Q: What does DFT-PBEsol give for the Ge(i)^0 defect in Co3 Ge8 Ni1 [C2, monoclinic] (36-atom cell)?
A: The density of states within about 0.4 eV of the Fermi level is 0.360 states/eV per atom.

Q: What does hybrid DFT (HSE06) give for a Mg2 Nb2 O7(110) slab [C2/m, monoclinic] (15.5 Å film)?
A: The electron affinity is 3.7 eV.

Q: What does DFT-PBEsol give for Pb2 S1 Se4 Sn4 Te1 [Cmmm, orthorhombic]?
A: The volume is 27 Å³ per atom.

Task: estimate the optB88-vdW result for the Ga(Sn) defect in S3 Se1 Sn1 Ta1 [P3m1, trigonal] (1 in 4).
Answer: density of states within about 0.4 eV of the Fermi level 0.404 states/eV per atom